Simulation summary

Calculations on BaPdO₃ in P6₃/mmc, hexagonal with WC yield an electron effective mass of 1.00 m_e.